Simulation summary

Sc4TiVNi6 (C2/m) by DFT-r2SCAN -> average distance from the Ni site to the atoms in its nearest-neighbour shell 2.821 Å